First-principles data

## AgAl3As2Se2 in P-4m2
full matrix elements in PBEsol, on HSE06's bands results
hole mobility from full matrix elements: 59 cm²/(V s)